Computed values

When hexagonal Ta2V3Ge (space group P63/mmc, no. 194) is calculated with DFT-r2SCAN, the total magnetic moment per atom is 0.00 μ_B/atom. When orthorhombic ZrPdSi (space group Pnma, no. 62) is calculated with DFT-r2SCAN, the total magnetic moment per atom is 0.00 μ_B/atom. When orthorhombic dicalcium lead tetraoxide (space group Pbam, no. 55) is calculated with DFT-HSE06, the total magnetic moment per atom is 0.00 μ_B/atom. We ran r2SCAN+rVV10 on rhombohedral Ag3SbSe3 (space group R3c, no. 161) and found that its total magnetic moment per atom is 0.00 μ_B/atom. When orthorhombic ScAlSi (space group Cmcm, no. 63) is calculated with DFT-r2SCAN, the total magnetic moment per atom is 0.00 μ_B/atom. We ran r2SCANh on cubic ordered PbHf0.0625Ti0.9375O3 (space group Fm-3m, no. 225) and found that its total magnetic moment per atom is 0.00 μ_B/atom. We ran r2SCAN+rVV10 on Sr2CuTeO6 (space group I4/m) (remark: the magnetic order is undecided) and found that its total magnetic moment per atom is 0.10 μ_B/atom. When orthorhombic MgRh3 (space group Imm2, no. 44) is calculated with DFT-PBEsol, the total magnetic moment per atom is 0.00 μ_B/atom. When hexagonal Sc4InN3 (space group P63/mmc, no. 194) is calculated with r2SCAN+rVV10, the total magnetic moment per atom is 0.00 μ_B/atom. We ran DFT-r2SCAN on orthorhombic K3Au5Pb (space group Imma, no. 74) and found that its total magnetic moment per atom is 0.00 μ_B/atom. We ran DFT-r2SCAN on orthorhombic strontium yttrate (space group Pnma, no. 62) and found that its total magnetic moment per atom is 0.00 μ_B/atom. We ran DFT-HSE06 on tetragonal Ca3BeON2 (space group P4/mmm, no. 123) and found that its total magnetic moment per atom is 0.00 μ_B/atom.